HfO2 (space group P42/nmc) by PBEsol -> structural energy difference relative to the P21/c form 41.97 meV/atom
tetragonal WO3 (space group P4/ncc) by TPSS (remark: doubtful: it includes the strain energy of another functional's geometry) -> structural energy difference relative to the P21/c form 2.65 meV/atom